Calculated properties

PBEsol gives AlB₃As₄ in #215 a cell volume per atom of 16 A^3/atom. PBE predicts that the (010) surface of CoFe in P21/m (16.0 Å film) has a surface energy σ of 2.3 J m-2. PBEsol gives the (112̄0) surface plane of In₃NPAs in #156 (film thickness 6.0 Å) an E_vac − E_CBM of 4.5 eV. revPBE gives BaPb2Ti3O9 in P3m1 (remark: doubtful: the cell and its end members may not have kept one structure) a mixing energy relative to BaTiO₃ and PbTiO₃ in the R3m structure of 1.618 meV per atom. rev-vdW-DF2 gives an isolated sheet of 2H-MoTe₂ in #194 (thickness of 3 layers) a cleaving energy of 0.4 J m-2. SevenNet-l3i5 (machine-learned potential) predicts that a neutral missing C atom (next to 6 Hf) in ordered Hf₀.₇₅Ti₀.₂₅C in #166 (32-atom supercell, elemental reference states) has a formation energy of 1.5 eV. rev-vdW-DF2 predicts that As at the Se position (site 1 of 4) in NbWMo₂Se₈ in #25 (substituted fraction x = 1/16) has a N(E) within ~0.4 eV of EF of 0.356 states/eV per atom. r²SCAN gives the (100) surface plane of LaOs₂Si₂ in #139 (film thickness 8.4 Å) a work function φ of 4.2 eV. r²SCAN gives the (110) surface plane of ordered Sn₀.₅Ge₀.₅O₂ in #109 (film thickness 9.4 Å) an E_vac − E_CBM of 6.4 eV. PBEsol gives a neutral missing Mg atom in MgSiO₃ in #155 (40-atom supercell, elemental reference states) (remark: doubtful: it includes the strain energy of another functional's geometry) a formation energy of 8.0 eV. PBEsol predicts that the (001) surface plane of ordered PtGe₀.₅Si₀.₅ in #4 (film thickness 16.3 Å) has a N(E) within ~0.2 eV of EF of 0.310 states/eV per atom. HSE06@PBE predicts that ordered WSe₁.₅Te₀.₅ in #156 has a calculated widest gap in the density of states around EF of 1.296 eV and a calculated energy gap between occupied and unoccupied states of 1.296 eV. PBE gives the (112̄0) surface plane of nickeline (NiAs) in #194 (film thickness 3.6 Å) a mean nearest-neighbour distance of 2.338 Å, a vertical distance between the film's topmost and bottommost nuclei of 2.342 Å and a shortest interatomic distance d_min of 2.338 Å. PBE+D3(BJ) predicts that ScSbTe₃ in #10 has a cell volume per atom of 30 A^3/atom. PBE predicts that a neutral missing P atom in ordered InP₀.₂₅As₀.₅Sb₀.₂₅ in #160 (periodic cell with 32 atoms) has an average outward displacement of the defect's nearest neighbors of -0.293 Å and a maximum host-atom displacement of 1.244 Å. HSE06@PBE predicts that the (112̄0) surface plane of ordered Cd₀.₅Mg₀.₅S in #156 (film thickness 6.1 Å) has a calculated minimum direct band gap of 3.566 eV.